Simulation summary

| crystal | symmetry | system | functional | result |
|---|---|---|---|---|
| ScMo2O6 (scandium molybdenum oxide) | P42/mnm, tetragonal | (101) surface plane | r2SCAN | work function 5.26 eV |
| Co2AlSi2 (cobalt aluminum silicide) | P-3m1, trigonal | - | r²SCAN, from the Fermi surface | mean intraband plasma frequency 4.50 eV |